Simulation summary

With PBEsol ΔSCF on r²SCAN+rVV10 geometries, we obtain for a C atom (bonded to H, 2 C and Mg; one of 2 alike) of intact adsorbed Mg(EtCp)2 on hydroxylated α-Al2O3(0001), with 15.3 bridging OH per nm² (coverage 0.73 per nm²) (remark: its lab check passed, but had no case like this; partly dissociated, with a bond stretched by over 18%) a C 1s core-level binding energy (CLBE, from the surface's pre-adsorption vacuum level, aligned to one measured peak) of 286.65 eV.

With r²SCAN ΔSCF on r²SCAN+rVV10 geometries, we obtain for a C atom (bonded to H, C and S; one of 2 alike) of intact adsorbed thiophene on clean m-HfO2(-111) (coverage 0.76 × 10¹⁴ cm⁻²) (remark: its lab check passed, but had no case like this) a C 1s core-level binding energy (CLBE, from the surface's pre-adsorption vacuum level, aligned to one measured peak) of 290.37 eV.

Calculations on a C atom (bonded to H and 2 C) of intact adsorbed RuCp2 on bare β-Si3N4(0001) (coverage 0.67 per nm²) with HSE06 ΔSCF on r²SCAN+rVV10 geometries (remark: its lab check passed, but had no case like this; the surface is metastable, as it has a lower form; partly dissociated, with a bond stretched by over 18%; less sure, as electrons probably drifted into a level that the hole pulls down) yield a C 1s core-level binding energy (CLBE, from the surface's pre-adsorption vacuum level, aligned to one measured peak) of 290.16 eV.

With RPBE ΔSCF on r²SCAN+rVV10 geometries, we obtain for a C atom (bonded to 3 H and C) of intact adsorbed BuSH on clean NiSi(010) (Pnma setting, b the shortest axis) (coverage 0.89 × 10¹⁴ cm⁻²) (remark: its lab check passed, but had no case like this; the thin slab distorts; the surface is metastable, as it has a lower form; at best metastable, as a reacted form is lower; the hole is probably overscreened in this small cell) a C 1s binding energy (referenced to the Fermi level, calibrated to one measured line) of 284.80 eV.

With PBEsol ΔSCF on r²SCAN+rVV10 geometries, we obtain for a C atom (bonded to 3 H and Si; one of 3 alike) of intact adsorbed SiHMe3 on clean Ge(100)-p(2×2) with buckled dimers (coverage 0.78 × 10¹⁴ cm⁻²) (remark: its lab check passed, but had no case like this) a C 1s core-level binding energy (CLBE, from the surface's pre-adsorption vacuum level, aligned to one measured peak) of 289.15 eV.

With HSE06 ΔSCF on r²SCAN+rVV10 geometries, we obtain for a C atom (bonded to 3 H and C) of intact adsorbed BuOH on hydroxylated monoclinic ZrO2(-111), with 4.5 bridging OH per nm² (coverage 0.75 per nm²) (remark: its lab check passed, but had no case like this; a bond of the surface opens) a C 1s core-level binding energy (CLBE, from the surface's pre-adsorption vacuum level, aligned to one measured peak) of 289.79 eV.

Calculations on a C atom (in a molecule with no bond to the surface; bonded to H and 2 C; one of 4 alike) of intact adsorbed benzotriazole on Si(100)-(2×1), with one OH and one H on each dimer, and every OH on the same side of the row (coverage 0.85 per nm²) with r²SCAN ΔSCF on r²SCAN+rVV10 geometries (remark: its lab check passed, but had no case like this; the surface is metastable, as it has a lower form) yield a C 1s core-level binding energy (CLBE, from the surface's pre-adsorption vacuum level, aligned to one measured peak) of 289.99 eV.

Calculations on a C atom (in C2H6GaO3; bonded to 3 H and O) of the adsorbed product of the step O-GaMe2* + O3 → O-GaMe(OOOMe)* (earlier: GaMe3 binds at O-H and loses Me as CH4) on β-phase Ga2O3 (010) facet with a hydroxyl layer of 5.8 terminally bound and 5.8 bridge-bonded OH per nm² (coverage 0.73 × 10¹⁴ cm⁻²) with PBEsol ΔSCF on r²SCAN+rVV10 geometries (remark: its lab check passed, but had no case like this; the product may have lower forms) yield a C 1s core-level binding energy (CLBE, from the surface's pre-adsorption vacuum level, aligned to one measured peak) of 291.03 eV.